Calculated properties

* CuFeO₃ (R-3): GGA-PBEsol (remark: not the ground state) formation energy from the elements -1.02 eV per atom
* Zn₂Hg₃BeTe₆ (Cm), neutral Zn vacancy (site 1 of 2), 36-atom cell, chemical potentials of the pure elements: r²SCAN+D3(BJ) defect formation energy 2.03 eV
* CuInTe2 (Pmn21), Cd substituting for Cu, 1 in 8: r²SCAN lattice parameter a 4.470 Å, b-axis lattice constant 8.937 Å, unit-cell edge length c 6.270 Å, mean dopant–neighbour distance over the 4 closest atoms 2.841 Å, ΔV/V (per-atom volumes) 2.799 %
* Hg₄BeSe₅ (I-4): r²SCAN lattice parameter a 9.395 Å, unit-cell edge length c 5.987 Å
* Mo3As (Pm-3n): HSE calculated VBM–CBM gap 0.00 eV
* AgBS₂ (C2/c), (001) surface plane, thickness t = 4.6 Å: HSE E_vac − E_CBM 3.04 eV
* WTi3O8 (Immm), neutral Ti vacancy (site 2 of 2), 36-atom cell: r²SCAN density of states N(E) averaged over approximately EF ± 0.4 eV 0.281 states/eV per atom, spin polarization near the Fermi level 39.39 %, net spin magnetisation per cell 1.981 μ_B, maximum atom-resolved spin moment 0.311 μ_B
* NiMgSi (Pnma): GGA-PBEsol (remark: without LO-TO splitting) top zone-centre optical mode 386 cm^-1
* LaPo (Fm-3m): GGA-PBEsol bulk modulus B 55 GPa
* CaC₄O₄ (I4₁/amd), (110) surface plane, thickness t = 7.3 Å: HSE calculated minimum direct energy gap 5.036 eV
* LaYSc2O6 (Pmn21): GGA-PBEsol V/N 12.6 Å^3/atom
* Sc4InBiO (P21/m), Mo substituting for Sc (site 1 of 3), 1 in 16: GGA-PBEsol density of states N(E) averaged over approximately EF ± 0.4 eV 0.798 states/eV per atom, spin polarization near the Fermi level -0.93 %, net spin magnetisation per cell 0.506 μ_B, maximum atom-resolved spin moment 0.593 μ_B